Calculated properties

4H-SiC (P63mc), B on Si's site next to interstitial F, 4H polytype, charge 0, on the Si site with 4 C at 1.89 to 1.90 Å, atom: B with 1 F at 1.52 Å and 3 C at 1.67 to 1.72 Å, part of the defect by r2SCAN ΔSCF (remark: such values missed their lab check, which had only other elements) -> core-level B 1s binding-energy shift (relative to B on Si's site at charge -1) 1.55 eV, initial-state part of the B 1s shift (relative to B on Si's site at charge -1) 1.18 eV, final-state (screening) part of the B 1s shift (relative to B on Si's site at charge -1) 0.37 eV
the gas-phase dissociative ionization e⁻ + Cd(OH) → Cd + OH⁺ + 2 e⁻ by ωB97M-V//ωB97X-D3(BJ) (remark: not checked against measurements) -> thermochemical threshold energy at 0 K 14.38 eV
Si(100)-(2×1), with one H on each dimer atom, etch step (*Ge)2(*GeH)SiF + HF(g) → (*Ge)2SiF2 + *GeH2 (HF breaking the Si-Ge dimer bond; Ge in place of three of the site's Si neighbours), 1.18 nm² cell by RPBE//r2SCAN+rVV10 (remark: r2SCAN+rVV10 missed its lab check on barriers) -> activation barrier (from the adsorbed state) 1.39 eV, transition-state energy (relative to the separated reactants) 1.33 eV, reverse barrier 2.17 eV
N2H4* dissociation to NH2NH* + H* at the (111) surface of rhodium by RPBE//rev-vdW-DF2 -> activation barrier from the adsorbed reactant 0.88 eV, energy of the transition state relative to the gas-phase reactant 0.28 eV